Simulation summary

Within r2SCAN, a substitutional Sr impurity at the C site (SrC) in 3C-carborundum is found to have a closest strontium–silicon distance, charge state +4 of 2.65 Å, an off-centre displacement of the Sr atom at charge +4 of 0.14 Å, a closest strontium–silicon distance, charge state +3 of 2.68 Å, an off-centre displacement of the Sr atom at charge +3 of 0.12 Å, a closest strontium–silicon distance, charge state +2 of 2.51 Å and an off-centre displacement of the Sr atom at charge +2 of 0.91 Å.